DFT results

tetragonal Ni12VGe3 in P4/mmm, #123 by r²SCAN -> C11 325 GPa, C12 166 GPa, C13 171 GPa, C33 314 GPa, C44 123 GPa, C66 127 GPa
monoclinic AuPt2Ca2 in C2/c, #15 by r²SCAN -> C11 134 GPa, C12 67.3 GPa, C13 69.6 GPa, C22 127 GPa, C23 63.4 GPa, C33 108 GPa
tetragonal Bi2Ca4S in I4/mmm, #139 by r2SCAN+rVV10 -> C11 101 GPa, C12 5.0 GPa, C13 16.1 GPa, C33 96.1 GPa, C44 19.6 GPa, C66 17.1 GPa
MgAlB14 in Imma by r²SCAN -> C44 156 GPa, C55 242 GPa, C66 183 GPa
triclinic IrAuF6 in P-1, #2 by r²SCAN -> C24 4.6 GPa, C25 -3.9 GPa, C26 -4.0 GPa, C34 -6.3 GPa, C35 9.0 GPa, C36 -1.3 GPa
tetragonal CuTiP2 in P4/nmm, #129 by r²SCAN -> C11 243 GPa, C12 89.8 GPa, C13 90.4 GPa, C33 213 GPa, C44 67.1 GPa, C66 83.0 GPa
orthorhombic Sc3B5O12 in Pmna, #53 by r²SCAN -> C11 506 GPa, C12 108 GPa, C13 144 GPa, C22 383 GPa, C23 85.2 GPa, C33 391 GPa
C17H12BrNO in P-1 by r2SCAN+rVV10 -> C44 3.4 GPa, C55 8.0 GPa, C66 9.0 GPa, C14 0.6 GPa, C15 1.0 GPa, C16 0.1 GPa
C14H10O4N2 in P-1 by r2SCAN+rVV10 -> C45 28.0 GPa, C46 17.9 GPa, C56 8.3 GPa
rhombohedral SnRu4Zr3 in R-3m, #166 by r²SCAN -> C11 332 GPa, C12 132 GPa, C13 137 GPa, C33 318 GPa, C44 113 GPa, C14 13.9 GPa
rhombohedral Al3ZnPd4 in R-3m, #166 by r²SCAN -> C11 264 GPa, C12 130 GPa, C13 109 GPa, C33 283 GPa, C44 44.7 GPa, C14 -30.1 GPa
TiTa6Nb in Amm2 by r²SCAN -> C44 46.6 GPa, C55 60.1 GPa, C66 61.1 GPa